Calculated properties

derived from G₀W₀@HSE06 predicts that MgCdSe2 (P-4m2, tetragonal) has a one-shot GW bandgap correction ΔE_g on top of HSE06 of 0.78 eV.